With DFT (r2SCAN), we obtain for rock-salt CsF (+1.5% (001) biaxial strain) a hole eff. mass (directional harmonic avg.) of 1.936 m0, a strain energy per atom of 1.546 meV/atom and an avg. in-plane stress (+ = tension) of 0.786 GPa.